Calculated properties

At the PBEsol level, the (100) surface of tetragonal Ca₂Au₂Pb (space group P4/mbm) (d_slab = 11.9 Å) shows an E_vac − E_F of 2.99 eV.
According to LDA, rhombohedral LaYCo₂O₆ (space group R32) has a heat of formation of -2.67 eV per atom.
According to LDA, the point defect Si_P (site 2 of 5) in monoclinic ordered Ga₀.₅Al₀.₅P₀.₆₂₅As₀.₃₇₅ (space group Cm) (1 out of 10) (remark: doubtful: it includes the strain energy of another functional's geometry) has a substitution energy E_sub of 2.05 eV.
According to PBE, a film with its surfaces parallel to the (111) planes of LiZn (thickness ≈ 14 Å, Cu substituted for the outermost Li) (remark: doubtful) has a DOS near E_F (about ±0.2 eV) of 0.328 states/eV per atom.
At the PBE level, the (0001) surface of 4H-Cu (space group P6₃/mmc) (d_slab = 14.7 Å) shows a surface formation energy of 1.28 J/m^2. Measurements on Cu (Fm-3m) find a mean surface energy of 1.78 J/m².
At the PBEsol level, the point defect Sc_Zr in MgCu2-type ZrV₂ (1 out of 8) shows an a of 7.261 Å, an average nearest-neighbor distance at the 16-coordinate dopant site of 3.055 Å and a change in cell volume per atom of 0.131 %.
According to PBEsol, Sn5GeN8 (space group Pm) (remark: doubtful: the gap is so narrow that the bands may be inverted) has a hole effective mass m_h* harmonically averaged over directions of 2.140 m₀.
At the PBE level, the (110) surface of tetragonal ordered Rb₀.₅K₀.₅Br₀.₅I₀.₅ (space group P4/mmm) (d_slab = 3.5 Å) shows a surface formation energy of 0.10 J/m^2.
According to r2SCAN, hexagonal ordered Ta₀.₂₅Nb₀.₇₅N (space group P6̄m2) has a DOS near E_F (about ±0.4 eV) of 0.176 states/eV per atom.
At the PBE level, the (0001) surface of hexagonal Na3Sb (space group P63/mmc) (4.8 Å film) shows a conduction band minimum below the vacuum level of 2.21 eV. Experimentally, Na3Sb (P63/mmc) has an electron affinity of 2.1 eV.
At the r2SCAN level, the (112̄0) surface of rhombohedral CoNiGe₂Si₂ (space group R3m) (d_slab = 5.8 Å) (remark: doubtful: it includes the strain energy of another functional's geometry) shows a surface formation energy of 1.39 J/m^2.
According to LDA, the point defect W_Nb in rhombohedral ordered LiTa₀.₅Nb₀.₅O₃ (space group R3) (1 out of 4) (remark: doubtful) has a net magnetic moment of the simulation cell (spin only) of 0.330 μ_B and a largest on-site spin moment of 0.149 μ_B.
At the PBE level, a nanosheet of HfSnSe₄ shows a DOS near E_F (about ±0.4 eV) of 0.201 states/eV per atom.
At the PBE level, monoclinic B₄N₃P (space group Cm) shows a hole effective mass m_h* harmonically averaged over directions of 0.324 m₀, a Hill-averaged shear modulus G_H of 259.3 GPa, an aggregate Young's modulus Y (VRH) of 592.9 GPa, a Poisson's ratio (Voigt–Reuss–Hill average) of 0.143 and an empirical Vickers hardness estimate of 39.16 GPa.
At the PBE level, NaLuO2 (space group I41/amd) shows a C44 of 72.28 GPa, a Poisson's ratio (Voigt–Reuss–Hill average) of 0.231, an isotropic aggregate V_P of 5.200 km/s, a polycrystalline shear wave velocity of 3.074 km/s and a θ_D from the mean sound velocity of 434.3 K.
At the PBE+D3 level, the (100) surface of orthorhombic GaAl₂Sb₂As (space group Imm2) (d_slab = 4.3 Å) shows a conduction band minimum below the vacuum level of 3.44 eV.